Calculated properties

stishovite (silica), (100) surface plane, 8.4 Å thick film
functional: SevenNet-l3i5+D3(BJ) (machine-learned potential)
surface energy σ: 1.53 J/m^2
observed: SiO2 (amorphous): mean surface energy = 0.26 J/m² (296 K, total surface energy, anhydrous, heat of solution)

ordered Ba0.25Sr0.75 (space group Fm-3m)
functional: PET-MAD-S 1.6 (machine-learned potential)
isotropic shear modulus μ (Hill approximation): 4.31 GPa
VRH-averaged elastic modulus E: 11.43 GPa
mixing enthalpy (reference states: Sr and Ba, both in space group Im-3m): -1.618 meV per atom
Poisson's ratio ν_H in the Hill approximation: 0.327